Simulation summary

At the DFT-PBE level, the (11-20) face of In$_{5}$NP$_{2}$As$_{2}$ (R3m, #160) (8.3 Å slab) shows a surface energy of 0.36 J/m2.
At the PW91 level, AgK (P4/mmm, #123) shows a density of states within about 0.4 eV of the Fermi level of 0.183 states/eV per atom.
At the DFT-PBEsol level, In2CS (R3m) shows a bulk modulus of 75 GPa.
At the PET-OMat-S (machine-learned potential) level, bismuth at the germanium position (Bi$_{Ge}$) (site 2 of 2) in ordered Ge$_{2.5}$Si$_{0.5}$N$_{4}$ (I-4, #82) (site fraction 1/10) shows a substitution energy of 4.41 eV.